crystal & space group & case & experimental value & theory & remark & result \\
\hline
PtCa₂H₄ & I4/mmm & - & - & r²SCAN & - & computed direct band gap 0.784 eV \\
PtPd₃Ti₂Zr₂Si₄ & Fmm2 & - & - & PET-OMat-S (machine-learned potential) & - & shear sound speed (polycrystalline) 2.962 km s⁻¹; θ_D from elastic constants 376.6 K \\
BiLa₂Sb₂ & Immm & - & - & PBEsol & - & ρ 7.905 g/cm3; average nearest-neighbour interatomic distance 3.244 angstrom; unit cell dimension a 4.451 angstrom; cell length b 7.975 angstrom; cell parameter along the c axis 8.644 angstrom; mean La-site bond distance (CN = 8) 3.338 angstrom \\
PdPtY₂P₂ & P-6m2 & - & - & PET-OMat-S (machine-learned potential) & without LO-TO splitting & highest-frequency Γ mode without LO–TO splitting 302 cm⁻¹ \\
Cd₂ZnC₃N₆ & C2/m & -1% biaxial strain parallel to (010) & - & HSE06+BSE & - & n_BSE(589 nm) 2.185 \\
GaCuMg₄ & I422 & - & - & PET-MAD-S 1.6 (machine-learned potential) & without LO-TO splitting & highest-frequency Γ mode without LO–TO splitting 268 cm⁻¹ \\
GaAuY & P6₃/mmc & - & - & BEEF-vdW & - & formation energy from the elements -0.75 eV per atom \\
CoAuO₂ & P6₃/mmc & - & - & HSE06 & - & computed bandgap energy 1.44 eV \\
HfZr2S2Se4 & P3m1 & +1.5% biaxial strain in the (0001) plane, other dimensions held & - & r2SCAN+D3(BJ) & - & average nearest-neighbour interatomic distance 2.638 angstrom; distance from hafnium to the closest atom in its first coordination shell 2.564 angstrom; longest Hf bond length in the first coordination shell 2.691 angstrom \\
Ni₂DyO₆ & P-31m & - & - & HSE06 & - & net magnetization 0.67 μ_B/atom \\
Ag₂BeGeTe₃Se & P1 & fixed BeAg₂SnTe₃Se cell & - & r²SCAN & - & lowest q = 0 optical phonon frequency ν_opt (minus sign if imaginary) 33.22 cm⁻¹ \\
Bi₆Ag₃PtNi₂ & R-3 & (0001) biaxial strain, ε_∥ = +1%, ε_⊥ = 0 & - & HSE06 & - & average DOS within approximately ±0.4 eV of the Fermi level 0.314 states/eV per atom; strain energy E_s 2.537 meV atom⁻¹; mean in-plane stress σ_∥ (positive = tensile) 1.638 GPa \\
Al₄N₃P & P-43m & - & - & PET-MAD-S 1.6 (machine-learned potential) & - & incompressibility 169 GPa \\
Si₃C & P3m1 & pressure: 12 GPa & - & GFN1-xTB (tight binding) & - & average DOS within approximately ±0.4 eV of the Fermi level 0.410 states/eV per atom \\
Li2CdBr4 & P-42m & - & - & MACE-MPA-0 (machine-learned potential) & without LO-TO splitting & highest-frequency Γ mode without LO–TO splitting 285 cm⁻¹ \\
rock-salt NbC & - & uniaxial [111] strain of +1.5% & unstrained NbC (Fm-3m): zone-centre TO phonon 17 THz, or 567 cm⁻¹ (zone-centre optical mode, TO and LO not distinguished) & BEEF-vdW & without LO-TO splitting & highest-frequency Γ mode without LO–TO splitting 505 cm⁻¹ \\